optB86b-vdW run on a bilayer of α-In2Se3-type In2S3 (fourfold side down) on α-In2Se3-type In2S3 (fourfold side up) sliding from AcBbA BcCaB to AcBbA CaAbC stacking, at +4% biaxial strain, sites lettered from the bottom, anions in capitals (remark: not checked against measurements) finished: shear domain wall energy γ_DW from the Frenkel-Kontorova model = 0.728 eV/nm, tensile domain-wall energy per unit length in the FK model = 1.289 eV/nm, width of a tensile stacking boundary according to the Frenkel-Kontorova model = 4.98 nm
rev-vdW-DF2 run on parallel two-layer GaS with the top layer sliding from BccB to CaaC over an AbbA bottom layer, compressed along the stacking direction at 1 GPa, stacking written bottom first, anions in caps (remark: not checked against measurements) finished: shear domain wall energy γ_DW from the Frenkel-Kontorova model = 0.860 eV/nm, tensile domain-wall energy per unit length in the FK model = 1.384 eV/nm, width of a tensile stacking boundary according to the Frenkel-Kontorova model = 5.52 nm